Calculated properties

Q: What does PBEsol ΔSCF on r²SCAN+rVV10 geometries give for a surface Co atom (bonded to 6 Si, and to Cl and W of the adsorbate; 0.5 Å below the adsorbate-free surface's top heavy atom) beside reacted WOCl4 (split into Cl2OW (on Co and Si), Cl (on Si) and Cl (on Co and Si)) on bare CoSi2(111), ending in a Si-Co-Si trilayer (coverage 0.91 per nm²) (remark: its lab check passed, but had no case like this; other products may be lower)?
A: The XPS chemical shift of Co 2p3/2 from the substrate component is -0.29 eV.

Q: What does PBEsol on HSE06 geometries give for Mn_{Ga}-Li_{i} in GaN (spin-5/2 center with charge 0, near-Cs symmetry)?
A: The net spin magnetization summed over all Ga sites is 0.17 electrons, the net spin magnetization summed over all Li sites is 0.04 electrons, the net spin magnetization summed over all Mn sites is 4.29 electrons and the net spin magnetization summed over all N sites is 0.49 electrons.

Task: estimate the PBEsol ΔSCF on r²SCAN+rVV10 geometries result for an F atom (bonded to Hf of the surface; one of 2 alike) of reacted NF3 (split into NO (with O from the slab, with no bond to the surface) and 3 × F (on Hf)) on amorphous HfO2 with 6.7 F per nm² (coverage 0.84 per nm²) (remark: not checked against measurements; one small patch, and a learned potential made the glass; the surface is metastable, as it has a lower form; other products may be lower).
Answer: EB(F 1s) − EB(F 1s, F bonded to N in NF3 gas) -4.76 eV

Q: What does rev-vdW-DF2 give for OH on Rh(111) at an initial Cp coverage of 1.9 nm⁻² (surface cell area 1.57 nm²)?
A: The smallest bond length between O of the adsorbate and Rh of the surface is 2.14 Å and the d_O–H of the adsorbed species is 0.98 Å.

Task: estimate the ωB97M-V//ωB97X-D3(BJ) result for the gas-phase dissociation GaCl2(hmds)⁻ → GaCl(hmds) + Cl⁻ (hmds: bis(trimethylsilyl)amido) (remark: not checked against measurements).
Answer: fragmentation energy at 0 K 2.17 eV

Q: What does TASK on r²SCAN+rVV10 geometries give for a short-circuited metal-ferroelectric-metal capacitor of P4mm PbTiO3(001) with RuO2-terminated SrRuO3(001) as the metal (17 cation planes thick, ending in PbO, cubic perovskite SrRuO3 strained to fit the film, abrupt single-domain model, with La in place of all the outermost cations at its top interface, polarized away from the top interface, reached by spontaneous reversal from the opposite polarity) (remark: the same calculation in HSE06 missed its lab check; sensitive to spin; carriers spilled into the film in r2SCAN+rVV10, so barriers and fields reflect a pinned band edge, not the interface)?
A: The electron Schottky barrier height with polarization pointing away from the interface is 0.96 eV, the n-type SBH (polarization into the interface) is 0.02 eV, the Φp (P pointing away from the interface) is 1.56 eV and the hole injection barrier at the electrode to which the polarization points is 2.50 eV.

Q: What does RPBE on rescaled r²SCAN geometries give for a free-standing 3.1 nm thick (111) film of Cu (space group Fm-3m) (15 atomic layers, with 9 O atoms/nm² adsorbed in an ordered layer on the top face, 300 K, current along [1-21]) (remark: not checked against measurements; functionals differ widely on its moments)?
A: The width-normalised ballistic conductance for a chemical potential shift of -0.2 eV is 35.4 G₀/nm, the width-normalised ballistic conductance for a chemical potential shift of -0.1 eV is 35.5 G₀/nm, the width-normalised ballistic conductance for a chemical potential shift of +0.1 eV is 35.6 G₀/nm and the width-normalised ballistic conductance for a chemical potential shift of +0.2 eV is 34.3 G₀/nm.

Task: estimate the r²SCAN+rVV10 result for an F atom (bonded to C; F-C 1.37 Å; one of 4 alike) of intact adsorbed hexafluorobutadiene on bare Ge(100), with buckled dimers (p(2×2)) (coverage 0.78 per nm²).
Answer: height z (z = 0 at the top heavy atom of the adsorbate-free surface) 2.0 Å

Q: What does r²SCAN with semicore states give for a Ga atom (bonded to 5 O at 1.89 to 2.06 Å) in amorphous Ga2O3 (defect-free, quenched sample 7) (remark: such values missed their lab check; a learned potential made the glass)?
A: The nuclear quadrupole coupling constant C_Q of ⁷¹Ga is 17.7 MHz.

Task: estimate the r2SCAN result for O on N's site next to Zr on Al's site in wurtzite AlN (space group P63mc) (charge -2) (remark: such values missed their lab check).
Answer: N 1s initial-state CLS (binding-energy scale, perfect-crystal reference) of one atom at a distance of 2.5 Å from the defect centre -1.23 eV, N 1s initial-state CLS (binding-energy scale, perfect-crystal reference) of one atom at a distance of 2.7 Å from the defect centre -0.81 eV, N 1s binding energy shift from the defect-free crystal in the initial-state approximation, for one atom 3.0 Å from the defect centre (lower value of 2 site types at this distance) -1.64 eV, N 1s BE(defective) − BE(pristine), initial state only, 2-atom mean for the higher-valued of 2 kinds of site at 3.0 Å from the defect centre -0.97 eV, N 1s initial-state CLS (binding-energy scale, perfect-crystal reference) of one atom at a distance of 3.2 Å from the defect centre -1.57 eV and N 1s initial-state CLS (binding-energy scale, perfect-crystal reference) of one atom at a distance of 3.4 Å from the defect centre -1.10 eV

Q: What does rev-vdW-DF2 give for a stack of MoSe2, WSe2 and WSe2 (bottom to top) in AbA BaB AbA stacking (sites lettered from the bottom, anions in capitals, strained to a common lattice) (remark: not checked against measurements; sensitive to the choice of valence shells)?
A: The interlayer E_bind (per interface) is 22.99 meV/Å^2.

Q: What does DD-r²SCAN give for Sc_{Hf}-V_{O} in ordered Hf0.5Zr0.5O2 (space group Pc) (O site, CN = 2 Hf + 2 Zr, ⟨d⟩ = 2.19 Å, M = 1 μB (q = 0) and 0 μB (q = -1), metastable geometry for q = 0) (remark: the host also self-traps holes; such values missed their lab check)?
A: The free-to-bound emission linewidth at 0 K (hole capture in charge state -1) is 0.50 eV.

Task: estimate the HSE06 result for Cl_i point defect near the interface of a-HfO2 on a-InGaZn4O7 (3.2 Å into the amorphous InGaZn4O7 from interface 2, bonded to 3 Hf + 1 In + 1 Zn at charge +3, bonded to 2 Zn at charge -1) (remark: one site in one model; the glass itself may hold the carrier; not converged with the cell's size; this method missed its lab check).
Answer: (+1/-1) charge transition level above the VBM of amorphous InGaZn4O7 1.48 eV, EC − Et (+1/-1, a-InGaZn4O7) 0.99 eV, (+1/-1) charge transition level above the VBM of amorphous HfO2 1.51 eV and EC − Et (+1/-1, a-HfO2) 4.04 eV

Task: estimate the r2SCAN result for a Zn atom (bonded to 4 O; 2.83 Å from the defect) at an O vacancy with one H 2.5 Å away (charge -1; as H on metal; the missing O was bonded to 1 In and 3 Zn; the metals nearest to the vacant site are Zn at 1.5 Å, Zn at 1.7 Å, In at 2.1 Å, Zn at 2.1 Å and Zn at 3.1 Å) in amorphous In-Zn oxide (In:Zn = 1:3) (remark: not checked against measurements; a learned potential made the glass; it may ionize in a larger cell; metals trap two of the electrons, and in HSE06 such forms are almost never as stable as charge +1; without the cell's charged background, about 0.2 eV higher per unit of positive charge; with the core hole its sign may differ).
Answer: Zn 1s binding energy shift in the initial-state approximation, relative to the Zn mean in the pristine film -0.20 eV and change in the atom's initial-state Zn 1s binding energy on introducing the defect -0.39 eV

Q: What does HSE06 ΔSCF give for an O atom (bonded to 2 Si at 1.63 to 1.72 Å with an angle of 135°; 2.9 Å from the defect's centre; 0.5 Å into the Si from the interface) at a Si vacancy (charge -2; 2.1 Å into the Si from the interface) in a stack of SiO2/Si(001) stack compressed biaxially by 1.5% (remark: atoms' shifts narrowly missed their lab check; one small model of the interface; includes this model's interface dipole)?
A: The O 1s core-level shift with respect to the mean binding energy in the interior of a-SiO2 without the defect is -2.94 eV.

Q: What does r²SCAN+rVV10 give for the reaction N-H* + N-B(NH2)2* → (N)2B(NH2)* + NH3 (condensation; following N-H* + BCl3 → N-BCl2* + HCl and then N-BCl2* + NH3 → N-BCl(NH2)* + HCl and then N-BCl(NH2)* + NH3 → N-B(NH2)2* + HCl; the grafted B is bonded to one NH of the surface) on β-Si3N4(0001) terminated with 6.0 NH2 and 6.0 NH groups per nm² (1.50 nm² supercell) (remark: not checked against measurements; a higher saddle may lie on the way; the saddle covers only part of the step)?
A: The activation energy is 1.60 eV and the backward activation energy from the adsorbed product complex is 0.40 eV.

Task: estimate the r²SCAN+rVV10 result for a C atom (in C4H8O; bonded to 3 H and C) of reacted butanal (turned into C4H9O2 (with OH from the slab, on Ti)) on hydroxylated anatase TiO2(001) slab with 4.7 terminally bound OH per nm² of surface (θ = 0.78 nm⁻²) (remark: the real surface's full reconstruction is left out; other products may be lower).
Answer: r(C-H) 1.09 Å, bonded C–C distance 1.52 Å and height z (z = 0 at the top heavy atom of the adsorbate-free surface) 2.4 Å

Task: estimate the B3LYP-D4/C-PCM result for aqueous SiF3-BH3⁻ (starting structure, before any attack on the bond at the dash) (remark: continuum solvation is poor at so high a charge).
Answer: length of the Si–B bond to the leaving group 1.953 Å

Q: What does r²SCAN ΔSCF on r²SCAN+rVV10 geometries give for an F atom (bonded to C; F-C 1.38 Å; one of 2 alike) of intact adsorbed hexafluorobutadiene on Ru(0001) (clean surface) (θ = 0.99 nm⁻²) (remark: not checked against measurements)?
A: The ΔEB(F 1s) + Φ(adsorbate-free surface), relative to the average over 2 F bonded to C in gaseous C4F6 is -4.21 eV, the initial-state part of the F 1s shift (relative to F bonded to C in gaseous C4F6, a mean over 2 such atoms, after adding the adsorbate-free surface's work function) is -1.35 eV and the final-state (screening) part of the F 1s shift (relative to F bonded to C in gaseous C4F6, a mean over 2 such atoms, after adding the adsorbate-free surface's work function) is -2.86 eV.

Q: What does r2SCAN give for an In atom (neighbours O at 2.11, 2.12, 2.14, 2.16 and 2.36 Å; nearest metal Ga at 2.98 Å; 2.35 Å from the defect) at an O vacancy with one H 2.3 Å away (charge 0; as H on metal; the missing O was bonded to 4 In; the metals nearest to the vacant site are In at 1.9 Å, In at 2.3 Å, In at 2.6 Å, In at 2.8 Å and In at 3.5 Å) in amorphous mixed oxide of indium, gallium and zinc in the atomic proportions 2:1:1 (remark: a learned potential made the glass; this form is never the stable one in HSE06)?
A: The integrated s spin density within the atom's PAW sphere is 0.007 electrons, the np↑ − np↓ within the atomic PAW sphere is 0.009 electrons and the net spin of d character in the atom's projector augmented-wave sphere is 0.004 electrons.

Task: estimate the r2SCAN result for an O atom (bonded to 2 In, 1 Ga and 1 Zn; 3.33 Å from the defect) at interstitial H (charge -1; as H on metal; nearest metals In at 1.8 Å, Ga at 2.5 Å, Zn at 2.7 Å, In at 3.0 Å and Ga at 3.1 Å) in amorphous In-Ga-Zn oxide (In:Ga:Zn = 3:2:1) (remark: such values missed their lab check; a learned potential made the glass; usually not the lowest form at this charge).
Answer: oxygen-17 quadrupolar coupling C_Q 3.10 MHz and electric field gradient asymmetry parameter 0.21

Q: What does DLPNO-CCSD(T)/CBS//B3LYP-D4 plus ωB97M-V/SMD solvation with no outer waters give for the aqueous equilibrium [ZnI(H2O)5]⁺ + I⁻ ⇌ [ZnI2(H2O)2] + 3 H2O (remark: the same calculation in ωB97M-V/SMD missed its lab check; the method's mean absolute error on like measurements is 9.5 log units)?
A: The log10 K_assoc at T = 25 °C is 9.6.

Q: What does LAK on r²SCAN geometries give for an O atom (bonded to 1 Ga and 3 Zn; 3.95 Å from the defect) at an O vacancy with one H 4.0 Å away (charge -1; as H on metal; the missing O was bonded to 2 Ga and 2 Zn; the metals nearest to the vacant site are Ga at 1.3 Å, Zn at 1.8 Å, Zn at 2.0 Å, Zn at 3.1 Å and Ga at 3.6 Å) in amorphous In-Ga-Zn oxide (In:Ga:Zn = 1:3:6) (remark: such values missed their lab check; a learned potential made the glass; metals trap two of the electrons, and in HSE06 such forms are almost never as stable as charge +1; includes a lasting rearrangement of the glass)?
A: The oxygen-17 quadrupolar coupling C_Q is -2.47 MHz.

Q: What does DD-r²SCAN give for the point defect F_{O} in cubic Sc2O3 (N↑ − N↓ equivalent to 0 μB at q = +1 and 1 μB at q = 0) (remark: from an extrapolated curve; such values missed their lab check)?
A: The lattice relaxation energy in charge state 0, starting from the relaxed structure of charge state +1 is 1.16 eV and the S (q = 0, from the q = +1 geometry) is 24.

Q: What does LAK on r²SCAN geometries give for an In atom (bonded to 5 O at 2.05 to 2.26 Å) in amorphous mixed oxide of indium, gallium and zinc in the atomic proportions 2:3:1 (quenched, defect-free, sample ID 6) (remark: such values missed their lab check, which had only other elements; a learned potential made the glass; the sign means little, as η is near 1)?
A: The ¹¹⁵In NQCC (C_Q) is 160 MHz.

Q: What does r²SCAN on HSE06 geometries give for Ga_{Mg}-V_{Mg} in MgO (charge +2, spin 3/2, about C2v symmetry, nucleus: Mg with 6 O at 2.03 to 2.20 Å, 4.78 Å from the atom with the most spin, mean of 2 alike) (remark: the isotropic part lacks core polarization)?
A: The isotropic part of the ²⁵Mg hyperfine tensor is 1.15 MHz and the anisotropic ²⁵Mg hyperfine coupling constant b (A∥ = a + 2b) is -0.19 MHz.

Task: estimate the rev-vdW-DF2//r²SCAN+rVV10 result for the ligand transfer O* + Hacac → O-H* + acac*, which hands acac to a top Si atom (originally bonded to 4 O) on amorphous SiO2 (1.4 free OH per nm²) (1.45 nm² surface cell) (remark: not checked against measurements; another Si also takes a fifth neighbour, which the equation doesn't show; one patch of a glass that a learned potential made; the site is in a strained three-membered ring; the surface is metastable, as it has a lower form).
Answer: reaction energy from the separated reactants to the product, in the surface's lowest form found -1.88 eV

Task: estimate the r²SCAN ΔSCF result for F_{O}-Si_{Y} in C-type Y2O3 (charge -2, on the Y site with 6 O at 2.25 to 2.33 Å, atom: Y with 1 F at 2.19 Å and 5 O at 2.19 to 2.41 Å, 2.2 Å from the defect) (remark: such values missed their lab check, which had only other elements; less sure, as charge may have moved towards the hole).
Answer: yttrium 3d core-electron binding energy minus its value at the same site in the defect-free lattice -0.65 eV, ΔEB(Y 3d) relative to the perfect-crystal Y site average -0.57 eV and final-state contribution to the Y 3d core-level shift relative to the same site in the perfect crystal -0.21 eV

Task: estimate the DD-RSH-CAM result for the point defect Ag_{i} in C-type La2O3 (remark: a further charge may be stable; a lower state may be missing; the carriers may be the host's own; this method missed its lab check).
Answer: q_max (stable charge states) 3 e and lowest value of q among the stable charge states -1 e

Q: What does PBEsol give for the band of the O-C stretch of CH3 bonded to O (one mode per cell) at the reacting site before the step OMe* → O* + CH3* (earlier: OMe is adsorbed alone) on bare Mo(110) (1.1 nm² cell) (remark: not checked against measurements)?
A: The infrared intensity I⊥ (per cell, field perpendicular to the surface plane) is 41 km/mol.

Q: What does PBEsol give for diffusion of the pair of substitutional Mg and a vacancy on Ti sites along the (011) twin boundary in C54 TiSi2 (with a the shortest axis and c the longest) (remark: not checked against measurements)?
A: The energy change on moving the defect from bulk TiSi2 to the boundary (negative if energetically favourable) is -1.12 eV.

Q: What does r²SCAN+rVV10 give for a Cl atom (bonded to In; one of 3 alike) of intact adsorbed InCl3 on Si(100)-(2×1) slab with one OH at the same end of every dimer in a row and one H at the opposite end (θ = 0.85 nm⁻²) (remark: the surface is metastable, as it has a lower form)?
A: The r(Cl-In) is 2.32 Å and the height z (z = 0 at the top heavy atom of the adsorbate-free surface) is 3.2 Å.